DFT results

* CdZn2SeTe2 (space group I-4m2): HSE06 calculated band gap 1.68 eV
* PdPtZn (space group I4mm): GGA-PBEsol calculated band gap 0.00 eV